Within DFT-PBEsol, CuIn3 (C2/m) is found to have a closest interatomic contact involving copper of 2.674 Å.

Within DFT-PBEsol, HfCu (Cm) is found to have a closest interatomic contact involving copper of 2.523 Å.